Computed values

Mg$_{6}$SSe$_{5}$ [No. 146] was studied in PBEsol, where its electron effective mass equals 0.20 m_0. Within PBEsol, KScTi$_{2}$O$_{6}$ [No. 121] is found to have an average volume per atom of 11 A^3/atom. InAlPSb [No. 25] was studied in PBEsol, where its formation energy equals -0.2 eV atom⁻¹. ordered Sn$_{1.5}$Ge$_{1.5}$N$_{4}$ [No. 6] (under biaxial strain of +2.25% in the (001) plane) was studied in BLYP, where its calculated band gap E$_{g}$ equals 0.7 eV.